Task: estimate the DFT-r2SCAN result for Hf substituting for Y (8-fold site) in Y10Ga3As3 (space group P-62m) (10% Hf).
Answer: electronic DOS in a window of about ±0.4 eV centered on the Fermi energy 0.646 states/eV per atom